DFT results

Compound & Space group & Method & Remark & Relative total energy (Fm-3m phase taken as zero) [meV/atom] \\
\hline
ZrS2 & P2_1/c, No. 14 & DFT-PBEsol & doubtful: it includes the strain energy of another functional's geometry & -222.2 \\
Ba2TiRuO6 & P4/mmm, No. 123 & DFT-r2SCAN & doubtful: it includes the strain energy of another functional's geometry & 10.95 \\
Na2S & P6_3/mmc, No. 194 & DFT-r2SCAN & - & 94.24 \\
ordered Ba0.5Sr0.5ZrO3 & Cmmm, No. 65 & SevenNet-0+D3(BJ) (machine-learned potential) & - & -11.35 \\